Computed values

Task: estimate the DFT (r2SCAN) result for NbAlO4 [I-4m2] (+2% biaxial strain in the (001) plane).
Answer: lattice strain Δd/d_0 of the (001) planes -2.062 %

Task: estimate the DFT (r2SCAN) result for rutile HfO2 [P42/mnm] (-1% biaxial strain in the (001) plane).
Answer: lattice strain Δd/d_0 of the (001) planes 0.650 %

Q: What does DFT (r2SCAN) give for AlCu2Ni2 [I4/mmm] (+1% biaxial strain in the (001) plane)?
A: The lattice strain Δd/d_0 of the (001) planes is -1.642 %.

Q: What does DFT (r2SCAN) give for Cu2MgSiS4 [I-42m] (+0.75% biaxial strain in the (001) plane)?
A: The lattice strain Δd/d_0 of the (001) planes is -0.975 %.

Task: estimate the DFT (r2SCAN) result for B2NP [I-42d] (-3.6% biaxial strain in the (001) plane).
Answer: lattice strain Δd/d_0 of the (001) planes 1.707 %

Task: estimate the DFT (r2SCAN) result for chalcopyrite ZnSiP2 [I-42d] (+1.5% biaxial strain in the (001) plane).
Answer: lattice strain Δd/d_0 of the (001) planes -1.379 %

Q: What does hybrid DFT (HSE06) give for BiAgF4 [I41/amd] (+1.6% biaxial strain in the (001) plane)?
A: The lattice strain Δd/d_0 of the (001) planes is -1.273 %.

Q: What does DFT (r2SCAN) give for Rh2PdAuNi4Ge4 [I4mm] (-0.8% biaxial strain in the (001) plane)?
A: The lattice strain Δd/d_0 of the (001) planes is 0.765 %.

Task: estimate the DFT (r2SCAN) result for Pd2PtSn [P4/mmm] (-4.5% biaxial strain in the (001) plane).
Answer: lattice strain Δd/d_0 of the (001) planes 5.281 %

Task: estimate the DFT (r2SCAN) result for TaNO [I41md] (-1.5% biaxial strain in the (001) plane).
Answer: lattice strain Δd/d_0 of the (001) planes 2.208 %

Task: estimate the DFT (r2SCAN) result for Co2NbTaSi2 [P-4m2] (+1.5% biaxial strain in the (001) plane).
Answer: lattice strain Δd/d_0 of the (001) planes -1.008 %

Q: What does DFT (r2SCAN) give for Z-phase TaCrN [P4/nmm] (-1.5% biaxial strain in the (001) plane)?
A: The lattice strain Δd/d_0 of the (001) planes is 0.853 %.

Task: estimate the DFT (r2SCAN) result for AuLa2LiO2Se2 [P-4m2] (+2.4% biaxial strain in the (001) plane).
Answer: lattice strain Δd/d_0 of the (001) planes -2.758 %

Task: estimate the DFT (r2SCAN) result for CuPt4 [I4/m] (-1.6% biaxial strain in the (001) plane).
Answer: lattice strain Δd/d_0 of the (001) planes 2.404 %

Q: What does DFT (r2SCAN) give for Ga2Fe2YC [P4/mmm] (+1.5% biaxial strain in the (001) plane)?
A: The lattice strain Δd/d_0 of the (001) planes is -0.979 %.

Q: What does r2SCAN+D3(BJ) give for Zr2SiAsTe2 [P-4m2] (+1.5% biaxial strain in the (001) plane)?
A: The lattice strain Δd/d_0 of the (001) planes is -1.639 %.